Computed values

Crystal & Space group & System & Functional & Remark & Result \\
\hline
C at the (21-31) twin boundary in hcp Ru & - & one solute atom per 0.93 nm² & RPBE & the same calculation in r2SCAN missed its lab check & segregation energy from an interstitial site in bulk Ru (negative if bound) (most stable site) -1.27 eV \\
sinoite (Si2N2O) & - & (C_N + V_O) complex, charge 0, spin 1/2, about C1 symmetry, nucleus: Si with 1 O at 1.63 Å and 3 N at 1.71 to 1.73 Å, 4.43 Å from the atom with the most spin & HSE06 & - & net spin on the atom (in its Voronoi cell) 0.002 electrons; net s spin on the atom (in its PAW sphere) 0.001 electrons; net p spin on the atom (in its PAW sphere) 0.001 electrons \\
W & Im-3m & free-standing [100] nanowire (d = 1.01 nm), 16-atom repeat unit & RPBE on rescaled r2SCAN geometries & this method missed its lab check on elements' work functions & work function 4.01 eV \\
amorphous Al2O3 with 7.2×10¹⁴ OH/cm² & - & reaction MoF6 → MoF5* + F* at a full inhibitor layer of bis(dimethylamino)dimethylsilane (bound by SiMe2(NMe2)2 + H* → SiC4H12N* + C2H7N; 1.8 per nm²), surface cell area 1.11 nm², p = 10 Pa & transition-state theory on rev-vdW-DF2//r2SCAN+rVV10 & not checked against measurements; from a constrained structure, not a true saddle; in the adsorbed product the ligand only bridges to the surface; one patch of a glass that a learned potential made; other bonds change too; the slab has a lower form; the top may be a constrained point on the way into the layer; with estimated vibrations & log10 of the reverse rate constant in s⁻¹ (400 °C) 0.3 \\
amorphous In2O3 & - & In atom (bonded to 5 O and 1 H; to 6 O without the defect; 2.07 Å from the defect) at an O vacancy holding two H (charge 0; as two H on metals; the missing O was bonded to 4 In; nearest metals In at 2.0 Å, In at 2.2 Å, In at 2.3 Å, In at 2.6 Å and In at 3.7 Å) & r2SCAN & such values missed their lab check, which had only other elements; a learned potential made the glass & quadrupole coupling C_Q of ¹¹⁵In 349 MHz; field-gradient asymmetry η 0.44 \\
a-InZnO (In:Zn = 1:2) & - & Zn atom (bonded to 5 O; to 4 O without the defect; 2.77 Å from the defect) at interstitial H (charge -1; as H on metal; nearest metals Zn at 1.6 Å, In at 2.0 Å, Zn at 2.3 Å, Zn at 2.8 Å and In at 3.3 Å) & LAK on r2SCAN geometries & such values missed their lab check; a learned potential made the glass; usually not the lowest form at this charge & quadrupole coupling C_Q of ⁶⁷Zn -23.8 MHz \\
a free-standing (-101) film of 7 cation layers cut from monoclinic (P21/c) ZrO2 & - & bare & LDA on r2SCAN+rVV10 geometries & not checked against measurements & surface energy (mean of both faces) 1.50 J/m²; energy relative to the bulk monoclinic (P21/c) phase 471.8 meV per cation; magnitude of the difference between its faces' vacuum levels 0.00 eV \\
gaseous nOctSH & - & name: 1-octanethiol & ωB97M-V//ωB97X-D3(BJ) & - & change in the cation's energy on relaxing from the neutral's geometry -0.34 eV \\